DFT results

| formula | system | theory | remark | result |
|---|---|---|---|---|
| bare W(110) slab | reaction HfCp(NMe2)3 → C11H22HfN3* + H* (by C-H scission; HfCp(NMe2)3 = (cyclopentadienyl)tris(dimethylamido)hafnium) at a full inhibitor layer of butyl(dimethylamino)dimethylsilane (bound by SiMe2(nBu)(NMe2) → SiC8H20N* + ½ H2; 2.0 per nm²), 1.48 nm² cell, gas at 10 Pa | transition-state theory on r²SCAN+rVV10 | not checked against measurements; a product has no bond to the surface, and might desorb; with estimated vibrations | base-10 logarithm of the reverse rate coefficient in s⁻¹ at 250 °C 5.7 |
| bare Ru(0001) | reaction Ru(cymene)(chd) → C16H21Ru* + H* (by C-H scission; Ru(cymene)(chd) = (1,3-cyclohexadiene)(p-cymene)ruthenium) at a full inhibitor layer of bis(dimethylamino)dimethylsilane (bound by SiMe2(NMe2)2 → SiC6H17N2* + ½ H2; 1.9 per nm²), less one molecule per cell,, 1.57 nm² cell, gas at 10 Pa | transition-state theory on optB88-vdW//r²SCAN+rVV10 | not checked against measurements; a spectator ligand has slipped on or left its metal; from a constrained structure, not a true saddle; the top may be a constrained point on the way into the layer; with estimated vibrations | base-10 logarithm of the reverse rate coefficient in s⁻¹ at 250 °C -2.3 |
| bare amorphous HfO2 | reaction Hf(NMe2)4 → Hf(NMe2)3* + NMe2* (Hf(NMe2)4 = tetrakis(dimethylamido)hafnium), 1.19 nm² cell, gas at 10 Pa | transition-state theory on HSE06-D3(BJ)//r²SCAN+rVV10 | r2SCAN+rVV10 missed its lab check on sticking probabilities; one patch of a glass that a learned potential made; other bonds change too | base-10 logarithm of the reverse rate coefficient in s⁻¹ at 250 °C 2.1; decadic logarithm of the reaction probability per incident molecule at 250 °C 0.0 |
| bare Pt(111) | reaction Mo(PhEt)2 → C16H19Mo* + H* (by C-H scission; Mo(PhEt)2 = bis(ethylbenzene)molybdenum), 1.07 nm² cell, gas at 10 Pa | transition-state theory on r²SCAN+rVV10 | this method missed its lab check on sticking probabilities; crowded by its periodic images; its electronic state is in doubt; with estimated vibrations | base-10 logarithm of the reverse rate coefficient in s⁻¹ at 250 °C 2.1 |
| amorphous Si3N4 with 4.3×10¹⁴ cm⁻² NH2 and 4.3×10¹⁴ cm⁻² NH | reaction N-H* + MoCl5 → N-MoCl4* + HCl at a full inhibitor layer of acetic acid (bound by AcOH + NH2* → C2H3O2* + NH3; 4.3 per nm²), 1.16 nm² cell, gas at 10 Pa | transition-state theory on optB88-vdW//r²SCAN+rVV10 | not checked against measurements; a higher saddle may lie on the way; from a constrained structure, not a true saddle; its edge-sharing tetrahedra may be unusually reactive; one patch of a glass that a learned potential made; the by-product is still bonded; the slab has a lower form; with estimated vibrations | base-10 logarithm of the reverse rate coefficient in s⁻¹ at 400 °C 9.0 |
| clean (100) surface of TiN | reaction C4H9S* + H2 → BuSH + H* at a full inhibitor layer of butanethiol (bound by BuSH → C4H9S* + ½ H2; 5.6 per nm²), 1.78 nm² cell, gas at 10 Pa | transition-state theory on optB88-vdW//r²SCAN+rVV10 | r2SCAN+rVV10 missed its lab check on layers' densities and losses; a higher saddle may lie on the way; an unconfirmed saddle; with estimated vibrations | base-10 logarithm of the reverse rate coefficient in s⁻¹ at 250 °C 12.7; decadic logarithm of the reaction probability per incident molecule at 250 °C -11.4 |
| NH2/NH3-terminated AlN(0001), with NH2 on 3/4 and NH3 on 1/4 of the topmost Al atoms | reaction N-H* + Hf(MeCp)2Me2 → N-Hf(MeCp)2Me* + CH4 (with that N pulled off the surface in the product's settled form, so that the unit has no bond to the surface; Hf(MeCp)2Me2 = dimethylbis(methylcyclopentadienyl)hafnium), 1.00 nm² cell, gas at 10 Pa | transition-state theory on ωB97M-V//r²SCAN+rVV10 | r2SCAN+rVV10 missed its lab check on sticking probabilities; a product has no bond to the surface, and might desorb; the polar slab has an unscreened field; the saddle covers only part of the step | base-10 logarithm of the reverse rate coefficient in s⁻¹ at 250 °C -6.3 |
| amorphous Al2O3 film surface with an areal OH density of 7.2/nm² | reaction O-H* + Mo(NtBu)2(NMe2)2 → O-Mo(NtBu)2(NMe2)* + HNMe2 (Mo(NtBu)2(NMe2)2 = bis(tert-butylimido)bis(dimethylamido)molybdenum) at a full inhibitor layer of (dimethylamino)trimethylsilane (bound by SiMe3(NMe2) + H* → SiC3H9* + C2H7N; 2.7 per nm²), less one molecule per cell,, 1.11 nm² cell, gas at 10 Pa | transition-state theory on rev-vdW-DF2//r²SCAN+rVV10 | not checked against measurements; a surface atom is drawn up, over an unknown barrier; from a constrained structure, not a true saddle; one patch of a glass that a learned potential made; the slab has a lower form; the true top may be higher; with estimated vibrations | base-10 logarithm of the reverse rate coefficient in s⁻¹ at 250 °C 8.3 |
| hydroxylated m-ZrO2(-111), bridging OH coverage 4.5 nm⁻² | reaction O-H* + Hf(MeCp)2Me(OMe) → O-Hf(MeCp)2Me* + MeOH (Hf(MeCp)2Me(OMe) = methoxo(methyl)bis(methylcyclopentadienyl)hafnium), 1.33 nm² cell, gas at 10 Pa | transition-state theory on optB88-vdW//r²SCAN+rVV10 | r2SCAN+rVV10 missed its lab check on sticking probabilities; a lower path may exist | base-10 logarithm of the reverse rate coefficient in s⁻¹ at 250 °C 5.3; decadic logarithm of the reaction probability per incident molecule at 250 °C 0.0 |
| bare Mo(110) slab | reaction Ru(tmm)(CO)3 → C7H5O3Ru* + H* (by C-H scission; Ru(tmm)(CO)3 = tricarbonyl(trimethylenemethane)ruthenium), 1.12 nm² cell, gas at 10 Pa | transition-state theory on rev-vdW-DF2//r²SCAN+rVV10 | this method missed its lab check on sticking probabilities; with estimated vibrations | base-10 logarithm of the reverse rate coefficient in s⁻¹ at 250 °C 5.4; decadic logarithm of the reaction probability per incident molecule at 250 °C 0.0 |
| 4H-SiC(0001), with one OH on each top Si atom | reaction O-H* + MoOCl4 → O-MoOCl3* + HCl, 0.98 nm² cell, gas at 10 Pa | transition-state theory on optB88-vdW//r²SCAN+rVV10 | r2SCAN+rVV10 missed its lab check on sticking probabilities; a higher saddle may lie on the way; on the hexagonally stacked one of this polytype's two terraces | base-10 logarithm of the reverse rate coefficient in s⁻¹ at 250 °C 9.6; decadic logarithm of the reaction probability per incident molecule at 250 °C -10.0 |
| Cu2O(100) model of the Cu native oxide, with 5.6 bridging OH sites per nm² | reaction O-H* + AlMe2(OiPr) → O-AlMe2* + iPrOH (AlMe2(OiPr) = isopropoxodimethylaluminium), 1.43 nm² cell, gas at 10 Pa | transition-state theory on r²SCAN+rVV10 | this method missed its lab check on sticking probabilities | base-10 logarithm of the reverse rate coefficient in s⁻¹ at 250 °C 6.8; decadic logarithm of the reaction probability per incident molecule at 250 °C 0.0 |